rhombohedral Pb3SnS3Se in #160
functional: PET-OMAD-S (machine-learned potential)
incompressibility: 53 GPa

SnZnSe2 in P63mc
functional: SevenNet-l3i5+D3(BJ) (machine-learned potential)
incompressibility: 26 GPa

Ir3PtGa4 in P4/mmm
functional: DFT-PBEsol
incompressibility: 228 GPa

triclinic La4YAl3O12 in #2
functional: MACE-MPA-0 (machine-learned potential)
incompressibility: 159 GPa

hexagonal Mg3PdAl3Sn2 in #189
functional: DFT-r2SCAN
incompressibility: 68 GPa

tetragonal MgIrZn2 in #139
functional: MACE-MPA-0 (machine-learned potential)
incompressibility: 117 GPa

monoclinic Zr2TaS5Te in #8
functional: r²SCAN+D3(BJ)
incompressibility: 34 GPa

rhombohedral Al2B3P4As in #160
functional: MACE-MPA-0 (machine-learned potential)
incompressibility: 102 GPa

rhombohedral V2Mo2Al3 in #166
functional: PET-OMAD-S (machine-learned potential)
incompressibility: 171 GPa

orthorhombic Co3NiIn12 in #38
functional: PET-OMat-S (machine-learned potential)
incompressibility: 66 GPa

tetragonal MnPdAl2 in #123
functional: PET-OMat-S (machine-learned potential)
incompressibility: 143 GPa

Be8SeO7 in P3m1
functional: DFT-PBEsol
incompressibility: 179 GPa